DFT results

Sc2TeSeCl2 (space group No. 15) / r²SCAN+D3(BJ) / mixing enthalpy with respect to Pmmn ScSeCl and Pmmn ScTeCl 9.192 meV per atom